DFT results

gallium phosphide, O-N pair (O_P–N_P), charge 0, Cs symmetry, local vibrational mode: the 2nd highest of 5; PBEsol at r²SCAN's lattice; harmonic vibrational frequency (64-site supercell, single k-point): 467 cm-1
ZrC in Fm-3m, Li migration by the vacancy mechanism, on Zr's site, paired with a vacancy of Zr; RPBE on r²SCAN geometries (remark: not checked against measurements); vacancy–solute binding energy, positive for attraction: 2.93 eV